DFT results

NbAlN₂ (niobium aluminum nitride) [I4₁/amd] was studied in SG4, where its density of states within about 0.2 eV of the Fermi level equals 0.212 states/eV per atom. the Fe-Ir-Rh compound FeIr₂Rh [I-4m2] (under 4 GPa pressure) was studied in LDA (VWN), where its density of states within about 0.2 eV of the Fermi level equals 1.158 states/eV per atom, its mean Fermi velocity equals 3.519 10⁵ m/s, its spin polarisation near the Fermi level equals 0.02 % and its largest spin moment on one atom equals 2.364 μB. TiSn2 [Fddd] was studied in r2SCAN+SOC, where its density of states within about 0.2 eV of the Fermi level equals 0.401 states/eV per atom. delafossite CoO₂Pd (+2.4% equibiaxial strain in (0001), other strain components zero) was studied in LDA, where its density of states within about 0.2 eV of the Fermi level equals 0.184 states/eV per atom, its mean Fermi velocity equals 4.745 10⁵ m/s, its energy relative to the unstrained cell equals 16.41 meV/atom and its mean in-plane stress, positive in tension equals 10.99 GPa. InAlSe2Te [Cm] (+1.6% biaxial strain in the (001) plane) was studied in LDA, where its density of states within about 0.2 eV of the Fermi level equals 0.085 states/eV per atom. Within SCAN, the Mo-Pd compound MoPd₄ [I4/m] (+1% (001) biaxial strain) is found to have a density of states within about 0.2 eV of the Fermi level of 0.776 states/eV per atom. C₃GeHf₃Sn [Amm2] was studied in PBEsol, where its density of states within about 0.2 eV of the Fermi level equals 0.348 states/eV per atom. the Ru-Al compound Ru₂Al₃ [I4/mmm] (sheared by +3.38% between the [100] and [001] axes) was studied in vdW-DF-C09, where its density of states within about 0.2 eV of the Fermi level equals 0.285 states/eV per atom, its energy relative to the unstrained cell equals 5.798 meV/atom and its shear stress equals 3.960 GPa.